HSE predicts that Gd on C's site in C (Fd-3m) has a nearest-neighbour Gd–C distance, charge state +2 of 1.93 Å, a Gd dopant offset from the lattice site at q = +2 of 0.34 Å, a nearest-neighbour Gd–C distance, charge state +1 of 1.91 Å, a Gd dopant offset from the lattice site at q = +1 of 0.31 Å, a nearest-neighbour Gd–C distance, charge state 0 of 1.94 Å and a Gd dopant offset from the lattice site at q = 0 of 0.30 Å.
r²SCAN predicts that a Gd_Si center in 4H-SiC (on the 2a site with 4 C neighbours at a mean 1.88 Å) has a nearest-neighbour Gd–C distance, charge state +1 of 2.23 Å, a Gd dopant offset from the lattice site at q = +1 of 0.20 Å, a nearest-neighbour Gd–C distance, charge state -1 of 2.23 Å and a Gd dopant offset from the lattice site at q = -1 of 0.05 Å.